Relaxed structures from a DFT study of the aqueous cleavage of the Zr-O bond of Zr(OH)3-OZr(OH)3 (a cluster model of ZrO2) by HF2⁻; 4 further explicit waters

They can include metastable forms and fragments. Learned potentials proposed many of the starting structures.

The reactants' complex (2 F, 15 H, 11 O and 2 Zr atoms, charge -1, singlet), relaxed in B3LYP-D4 in a continuum of water:
30
pbc="F F F"
O -1.462 -2.591 2.617
Zr -0.921 -1.716 0.897
O -0.441 -3.407 -0.081
O -2.744 -1.249 0.169
O -0.181 -0.467 -0.79
Zr 1.59 0.571 -1.217
O 0.018 1.873 -2.257
O 2.054 1.737 0.289
O 2.738 1.135 -2.748
F -2.236 0.877 -1.725
F 1.462 0.767 2.643
O -0.966 0.295 1.996
O -2.216 2.186 0.548
O 1.254 -1.546 1.559
O 2.55 -1.172 -0.741
H -1.723 -2.293 3.497
H 1.446 -0.686 2.044
H -2.861 -0.561 -0.51
H 0.168 2.174 -3.166
H 1.859 1.438 1.221
H 2.594 1.078 -3.703
H 3.509 -1.278 -0.83
H -1.391 1.038 1.487
H 1.859 -1.535 0.765
H -2.262 1.742 -0.341
H -0.945 1.582 -2.17
H -0.062 0.609 2.3
H -1.673 2.976 0.409
H -0.031 -3.508 -0.951
H -0.986 -0.069 -1.21

The products' complex (2 F, 15 H, 11 O and 2 Zr atoms, charge -1, singlet), relaxed in B3LYP-D4 in a continuum of water:
30
pbc="F F F"
O 3.026 -2.362 -1.248
Zr 1.7 -0.886 -1.613
O 3.053 0.483 -0.84
O 0.418 0.778 -1.585
O 0.195 -1.861 -0.536
Zr -1.879 1.118 1.783
O -0.129 -0.379 1.677
O -3.411 2.4 1.689
O -1.887 0.764 -0.441
F -2.978 -0.57 1.811
F -0.441 2.467 1.237
O 1.675 -1.166 -3.608
O 2.025 1.272 1.557
O -2.389 -1.765 -1.275
O -1.507 1.233 3.746
H 3.707 -2.657 -0.632
H -1.422 -1.884 -1.066
H -0.974 0.817 -0.899
H 0.744 0.094 1.712
H -3.921 2.787 0.965
H -2.25 -0.106 -0.747
H -2.452 -1.839 -2.238
H 1.158 -0.591 -4.189
H 2.425 1.036 0.679
H 1.318 1.917 1.356
H 0.405 -2.767 -0.264
H 0.781 1.673 -1.533
H -0.068 -0.964 0.868
H 3.953 0.156 -0.701
H -0.876 0.801 4.336

An intermediate (2 F, 15 H, 11 O and 2 Zr atoms, charge -1, singlet), relaxed in B3LYP-D4 in a continuum of water:
30
pbc="F F F"
O -0.683 0.013 3.874
Zr -0.708 -0.253 1.88
O -1.408 1.948 1.661
O -2.557 -0.557 1.017
O 0.788 0.39 0.81
Zr 1.24 1.337 -0.921
O 2.515 2.702 -0.147
O -0.087 -0.288 -1.945
O -0.55 2.464 -0.721
F 1.401 2.102 -2.812
F 2.717 -0.017 -1.414
O -0.211 -2.237 1.779
O -2.566 0.725 -1.401
O 2.979 -2.648 -1.164
O 0.216 -2.73 -0.875
H -0.03 0.545 4.352
H -2.353 2.135 1.764
H -2.847 -1.475 0.912
H 2.732 2.795 0.791
H -1.045 -0.047 -1.862
H -0.615 3.341 -1.125
H 1.193 -2.819 -0.969
H -0.68 -2.942 2.248
H 2.952 -1.67 -1.294
H -2.654 0.251 -0.535
H -1.967 1.48 -1.184
H -0.001 -1.204 -1.552
H 3.303 -3.005 -2.004
H -1.138 2.278 0.74
H 0.064 -2.613 0.098

An intermediate (2 F, 15 H, 11 O and 2 Zr atoms, charge -1, singlet), relaxed in B3LYP-D4 in a continuum of water:
30
pbc="F F F"
O -1.071 -1.25 3.231
Zr -0.336 -1.291 1.312
O -1.115 0.923 1.348
O -2.112 -1.851 0.423
O 0.565 -0.598 -0.335
Zr 0.757 0.664 -1.86
O 2.113 1.937 -0.993
O -0.69 -0.77 -3.027
O -1.001 1.646 -1.134
F 0.523 1.84 -3.538
F 2.161 -0.41 -2.87
O 0.533 -3.13 1.376
O -2.882 -0.287 -1.619
O 1.505 -0.382 2.385
O 3.275 1.215 1.266
H -1.116 -0.552 3.897
H -1.139 1.311 0.412
H -2.833 -2.221 0.952
H 2.531 2.672 -1.462
H -0.796 -0.604 -3.976
H -1.228 2.532 -1.45
H 4.076 0.722 1.032
H 0.428 -3.751 2.11
H 1.416 -0.104 3.308
H -2.679 -0.893 -0.854
H -2.359 0.526 -1.404
H -1.605 -0.705 -2.62
H 2.182 0.224 1.954
H -1.982 1.081 1.747
H 2.878 1.506 0.392

An intermediate (2 F, 15 H, 11 O and 2 Zr atoms, charge -1, singlet), relaxed in B3LYP-D4 in a continuum of water:
30
pbc="F F F"
O 1.957 1.288 -1.792
Zr 1.214 1.998 -0.075
O 0.169 3.566 -0.78
O 2.765 3.057 0.685
O -0.424 0.569 -0.242
Zr -1.209 -1.196 0.771
O -3.058 -0.755 0.036
O -1.168 0.015 2.452
O 0.794 -1.837 1.064
F -0.929 -2.238 -1.053
F -1.884 -2.806 1.787
O 2.203 0.27 1.05
O 1.101 -1.293 -2.622
O 0.141 2.2 1.961
O -3.069 -2.085 -2.686
H -3.541 -2.93 -2.644
H 0.693 2.458 2.715
H 3.47 2.76 1.275
H -0.952 0.784 -1.026
H -1.151 -0.323 3.359
H 1.186 -2.484 0.462
H -2.258 -2.226 -2.147
H 1.67 -0.614 1.079
H -0.371 1.367 2.24
H 1.823 -1.933 -2.53
H -3.39 -1.039 -0.831
H 2.495 0.45 1.955
H 0.386 -1.639 -2.042
H -0.356 4.214 -0.292
H 1.693 0.404 -2.128

An intermediate (2 F, 15 H, 11 O and 2 Zr atoms, charge -1, singlet), relaxed in B3LYP-D4 in a continuum of water:
30
pbc="F F F"
O 1.662 2.636 0.796
Zr 1.773 0.788 0.022
O 1.404 -0.091 2.126
O 1.743 1.289 -1.945
O -0.357 0.488 -0.023
Zr -1.805 -1.088 0.289
O -0.52 -2.536 -0.579
O -0.813 -1.414 2.096
O -3.102 0.429 0.912
F -3.236 -2.455 0.673
F -2.427 -0.819 -1.662
O 1.771 -1.428 -0.538
O 3.731 0.438 0.333
O -2.05 2.677 -0.064
O -0.458 0.218 -3.344
H 1.573 2.92 1.715
H 0.553 -0.652 2.182
H 2.511 1.248 -2.533
H 0.87 -1.924 -0.568
H -0.764 -2.287 2.511
H -4.065 0.343 0.892
H 0.281 0.577 -2.803
H 2.393 -1.998 -0.063
H -2.576 1.942 0.36
H 4.249 -0.377 0.354
H -1.842 3.291 0.655
H -0.804 1.362 -0.122
H -0.701 -2.831 -1.482
H 2.118 -0.618 2.514
H -1.114 -0.126 -2.705

An intermediate (2 F, 15 H, 11 O and 2 Zr atoms, charge -1, singlet), relaxed in B3LYP-D4 in a continuum of water:
30
pbc="F F F"
O 2.061 -0.408 -2.604
Zr 0.197 -0.338 -1.839
O -1.913 -0.233 -0.823
O -0.842 -0.064 -3.544
O 0.83 -0.46 0.267
Zr 0.213 0.214 2.219
O 1.049 -1.323 3.188
O -0.578 2.026 1.013
O -1.612 -0.681 1.752
F -0.589 1.197 3.775
F 1.911 1.347 2.342
O 0.258 1.754 -1.393
O 2.63 2.459 -0.127
O -0.059 -2.395 -1.699
O -1.117 -3.246 0.7
H 2.675 0.338 -2.645
H -1.884 -0.398 0.17
H -1.789 0.056 -3.694
H 0.74 -2.238 3.24
H -0.314 2.895 1.352
H -2.416 -0.54 2.272
H -0.729 -2.972 -0.168
H -0.105 2.383 -2.033
H -0.505 -2.874 -2.412
H 1.818 2.235 -0.641
H 1.597 -1.05 0.339
H -0.284 1.997 0.033
H 2.447 2.091 0.759
H -2.361 0.619 -0.936
H -1.326 -2.393 1.138

An intermediate (2 F, 15 H, 11 O and 2 Zr atoms, charge -1, singlet), relaxed in B3LYP-D4 in a continuum of water:
30
pbc="F F F"
O 0.762 0.948 2.148
Zr 1.791 1.078 0.094
O 1.944 3.093 0.09
O 3.463 0.746 1.147
O -0.3 1.219 -0.388
Zr -1.573 0.081 -1.808
O -0.143 0.481 -3.158
O -0.731 -1.742 -1.247
O -2.963 -0.795 -3.007
F -1.311 -0.494 2.271
F -2.732 1.756 -1.798
O 2.355 0.749 -1.833
O 0.552 -2.317 2.436
O 1.42 -1.182 0.113
O -2.72 -0.31 0.179
H 1.322 0.688 2.895
H 1.238 -1.607 0.99
H 3.712 0.428 2.024
H 0.765 0.643 -2.816
H -1.222 -2.367 -0.695
H -3.782 -0.4 -3.333
H -3.427 0.322 0.38
H 2.774 -0.078 -2.11
H 0.62 -1.44 -0.45
H -0.83 1.71 0.257
H -0.089 0.402 2.216
H 0.213 -3.207 2.254
H -0.243 -1.719 2.413
H 1.297 3.702 -0.29
H -2.161 -0.389 1.024

An intermediate (2 F, 15 H, 11 O and 2 Zr atoms, charge -1, singlet), relaxed in B3LYP-D4 in a continuum of water:
30
pbc="F F F"
O 1.967 1.094 1.243
Zr 0.568 1.95 -0.071
O 1.752 3.297 -0.957
O 1.516 0.367 -1.519
O -0.774 0.387 0.723
Zr -0.858 -1.62 1.528
O -0.573 -2.231 -0.67
O -0.824 -1.077 3.45
O -2.821 -1.705 1.21
F 1.985 -2.08 -0.987
F -0.472 -3.57 1.834
O -0.256 3.297 1.194
O -1.647 -0.474 -2.392
O -0.889 1.939 -1.591
O 1.382 -1.407 1.416
H 2.911 1.198 1.057
H -1.395 0.456 -2.106
H 1.057 0.341 -2.371
H -0.99 -1.587 -1.309
H -0.134 -1.066 4.127
H -3.417 -1.682 0.451
H 1.664 -0.427 1.418
H -0.844 3.07 1.928
H -0.799 2.57 -2.318
H -1.682 0.643 0.496
H 0.395 -2.27 -0.916
H 1.739 -0.593 -1.301
H -2.615 -0.492 -2.387
H 2.315 3.425 -1.73
H 1.742 -1.753 0.548

The products' complex (2 F, 15 H, 11 O and 2 Zr atoms, charge -1, singlet), relaxed in B3LYP-D4 in a continuum of water:
30
pbc="F F F"
O 3.158 -1.89 -1.391
Zr 1.3 -1.311 -1.991
O 1.645 0.535 -0.643
O -0.644 -0.525 -1.824
O 0.657 -2.313 -0.026
Zr -1.262 0.45 2.175
O 0.774 0.634 1.772
O -1.295 -1.51 1.433
O -1.559 0.986 0.018
F -3.255 0.228 2.533
F -0.822 -0.022 4.077
O 0.759 -2.972 -3.011
O 1.909 -0.228 -3.585
O -0.846 3.633 0.14
O -1.514 2.5 2.481
H 3.601 -1.807 -0.537
H -1.086 3.364 1.07
H -1.506 4.295 -0.113
H 1.473 0.464 2.418
H -2.112 -1.974 1.205
H 2.56 0.853 -0.628
H -1.193 0.385 -0.729
H 0.424 -3.791 -2.622
H 1.368 0.401 -4.082
H -1.331 1.922 -0.195
H -0.127 -2.002 0.553
H -1.363 -1.084 -2.154
H 1.341 -2.649 0.571
H 1.314 0.569 0.323
H -2.368 2.859 2.762

The products' complex (2 F, 15 H, 11 O and 2 Zr atoms, charge -1, singlet), relaxed in B3LYP-D4 in a continuum of water:
30
pbc="F F F"
O -0.142 1.92 -0.883
Zr 0.257 0.112 -2.199
O -1.152 -0.842 -0.69
O 1.709 0.997 -3.309
O -1.248 0.908 -3.286
Zr -0.096 0.635 2.975
O -1.401 1.744 4.054
O -1.633 0.084 1.668
O 0.571 2.032 1.557
F -0.184 -1.055 4.1
F 1.461 1.256 4.13
O 0.269 -1.764 -3.043
O 1.691 -0.278 -0.706
O -0.51 -3.488 -1.127
O 1.182 -0.774 1.728
H -0.976 2.404 -0.973
H -1.039 -1.818 -0.617
H 2.654 0.927 -3.115
H -0.155 -1.942 -3.895
H -2.533 0.43 1.734
H 1.448 2.433 1.634
H 1.392 -0.586 0.734
H -2.357 1.809 3.929
H -0.146 -2.98 -1.901
H 2.565 0.131 -0.764
H 0.268 -3.772 -0.623
H -1.784 1.711 -3.29
H 1.085 -1.732 1.834
H -1.342 -0.474 0.24
H 0.146 1.974 0.104

The reactants' complex (2 F, 15 H, 11 O and 2 Zr atoms, charge -1, singlet), relaxed in B3LYP-D4 in a continuum of water:
30
pbc="F F F"
O 2.134 1.058 1.08
Zr 1.194 1.489 -0.694
O 1.484 3.442 -1.013
O 2.67 0.977 -1.97
O 0.434 -0.524 -0.859
Zr -0.181 -2.221 0.4
O 1.666 -3.012 0.215
O -2.082 -0.957 0.569
O -0.831 -3.374 1.923
F -2.576 0.473 -1.464
F -1.533 0.637 2.558
O -0.454 2.102 0.814
O -1.101 -3.139 -1.133
O -0.565 1.703 -2.099
O 0.517 -0.818 2.057
H 3.052 0.75 1.048
H -1.443 1.188 -1.845
H 2.886 0.05 -2.148
H -2.289 -0.386 -0.243
H -2.032 -0.333 1.343
H -0.781 -3.227 2.877
H -0.24 -0.266 2.411
H -1.157 2.65 0.436
H -0.816 2.603 -2.352
H -1.987 -2.99 -1.49
H 2.38 -2.656 -0.332
H -0.892 1.532 1.529
H 0.18 -0.744 -1.769
H 1.169 4.138 -1.603
H 1.196 -0.148 1.754
